## scandium orthoniobate (I4_1/a)
PET-OMAD-S (machine-learned potential) results
total energy with respect to the P2/c structure: 25.25 meV per atom